Compound  System  Functional  Remark  Total electron ionization cross section at 100 eV [Å²]  Total electron ionization cross section at 200 eV [Å²]  Total electron ionization cross section at 500 eV [Å²]  Total electron ionization cross section at 1000 eV [Å²]
gaseous LaCl3(C2H4)  name: trichloro(ethylene)lanthanum  binary-encounter-Bethe (BEB) theory on G0W0 levels//ωB97X-D3(BJ)  not checked against measurements  20.2  15.5  8.85  5.30
gaseous AsCl2(NCO)  name: dichloro(isocyanato)arsine  binary-encounter-Bethe (BEB) theory on G0W0 levels//ωB97X-D3(BJ)  not checked against measurements  14.1  11.2  6.58  3.98
gaseous TiCl3(hfac)  name: trichloro(hexafluoroacetylacetonato)titanium  binary-encounter-Bethe (BEB) theory on G0W0 levels//ωB97X-D3(BJ)  not checked against measurements  30.3  25.9  16.2  10.1
gaseous MnOCl  name: chlorooxomanganese  binary-encounter-Bethe (BEB) theory on G0W0 levels//ωB97X-D3(BJ)  not checked against measurements; spin-contaminated  8.34  7.03  4.39  2.74
gaseous TaCl3Br2  name: dibromotrichlorotantalum  binary-encounter-Bethe (BEB) theory on G0W0 levels//ωB97X-D3(BJ)  not checked against measurements  21.6  16.5  9.37  5.60
gaseous Mg(OH)(hfac)  name: (hexafluoroacetylacetonato)(hydroxo)magnesium  binary-encounter-Bethe (BEB) theory on Hartree-Fock orbitals with an ωB97M-V threshold  not checked against measurements  18.2  16.5  10.8  6.81
gaseous GeEt2Cl2  name: dichlorodiethylgermane  binary-encounter-Bethe (BEB) theory on G0W0 levels//ωB97X-D3(BJ)  not checked against measurements  21.3  16.4  9.38  5.62